We ran r2SCAN+U, with Eu²⁺ and U = 5 eV on EuMg(CO3)2 (R32) and found that its lowest-lying empty 4f level position calculated with r2SCAN + Hubbard U is 12.6 eV and its uppermost filled 4f level position calculated with r2SCAN + Hubbard U is 1.9 eV.